Compound; Space group; System; Theory; Result
cubic Ge1 Mg6 O8; No. 225; -; MACE-MPA-0 (machine-learned potential); bulk modulus B_0 132 GPa
LaNi4In6; I-42m; (100) surface, 10.0 Å film; r²SCAN; density of states within about 0.2 eV of the Fermi energy 0.698 states/eV per atom